Calculated properties

crystal	symmetry	system	method	remark	result
reaction Co(Me-amd)2* + H* → Co(Me-amd)* + HMe-amd* on Al/Co-terminated CoAl(110)	-	HMe-amd: N,N'-dimethylacetamidine, Me-amd: N,N'-dimethylacetamidinate	rev-vdW-DF2	the saddle has no imaginary mode on a rigid slab; the program warned about an electronic state; the saddle is only one stage's, and another may be higher; DFT didn't follow the whole path	Co–N distance in the transition state, breaking bond 3.47 Å; N–H distance in the transition state, forming bond 1.03 Å; Bader charge on the adsorbate in the transition state (net) -1.29 e; ΔZPE‡ (forward) 0.10 eV
platinum bromide (PtBr3)	R-3	-	rev-vdW-DF2	-	top of the phonon spectrum, neglecting LO/TO splitting 230 1/cm; ZPE 0.024 eV per atom; S_vib at 298 K per mole of formula units 168.9 J/(mol K)
bare Mo(110)	-	reaction Ru(EtCp)2 → C14H17Ru* + H* (by C-H scission; Ru(EtCp)2 = bis(ethylcyclopentadienyl)ruthenium) at a full inhibitor layer of (dimethylamino)trimethylsilane (bound by SiMe3(NMe2) → SiC5H14N* + ½ H2; 2.0 per nm²), less one molecule per cell,, 1.54 nm² cell, gas at 10 Pa	transition-state theory on r2SCAN+rVV10	not checked against measurements; an unconfirmed saddle; assumes that the H is carried off; with estimated vibrations	log₁₀ of the net reaction rate per surface site (s⁻¹) at 150 °C, side reactions ignored 4.2; log₁₀ of the net reaction rate per surface site (s⁻¹) at 250 °C, side reactions ignored 4.1; log₁₀ of the net reaction rate per surface site (s⁻¹) at 350 °C, side reactions ignored 4.1
gaseous MgCp	-	name: (cyclopentadienyl)magnesium	ωB97M-V//ωB97X-D3(BJ)	-	Mg 3s AO contribution to the excess-electron MO (optimized anion) 92 %; residual weight of the relaxed anion's extra-electron orbital after projecting out the occupied free-atom shells 5 %; excess-electron orbital RMS radius (optimised anion) 2.2 Å
a-InGaZnO (In:Ga:Zn = 3:1:2)	-	O atom (bonded to 3 In and 1 Zn; 3.07 Å from the defect) (the 3rd highest in coupling of 3 such) at interstitial H (charge -1; as a hydroxyl; nearest metals Zn at 2.3 Å, Zn at 2.5 Å, In at 2.6 Å, In at 2.6 Å and In at 2.9 Å)	DFT (r2SCAN)	such values missed their lab check; a learned potential made the glass; it may ionize in a larger cell; metals trap two of the electrons, and in HSE06 such forms are almost never as stable as charge +1	C_Q (e²qQ/h) of ¹⁷O -2.23 MHz; quadrupolar asymmetry 0.67
gaseous Co(tmeda)⁺	-	cation of: (tetramethylethylenediamine)cobalt	ωB97M-V//ωB97X-D3(BJ)	-	spin multiplicity of the ground state 3
NMe3 adsorbed on α-cristobalite SiO2(101) with 4.9 single silanols per nm²	-	non-dissociative adsorption, θ = 0.61 nm⁻²	r2SCAN+rVV10	-	shortest O-H···N hydrogen bond length, from surface H to acceptor N 1.54 Å; largest C-N bond length change, adsorbed minus free molecule 0.016 Å
amorphous Si3N4 with 4.3 NH2 and 4.3 NH per nm²	-	surface N atom (bonded to 2 H and Si, and to Al of the adsorbate; 0.9 Å below the adsorbate-free surface's top heavy atom) beside intact adsorbed AlMe2(OiPr), coverage 0.86 per nm²	r2SCAN ΔSCF on r2SCAN+rVV10 geometries	its lab check passed, but had no case like this; one small patch, and a learned potential made the glass; the surface is metastable, as it has a lower form	binding energy Eb of the nitrogen 1s level with respect to the vacuum level of the surface without adsorbates (calibrated to one measured line) 403.43 eV; N 1s binding energy shift relative to the substrate peak 2.41 eV; N 1s CLS in the initial-state approximation, relative to the substrate peak 1.71 eV; N 1s core-level shift from the substrate line (final-state part only) 0.70 eV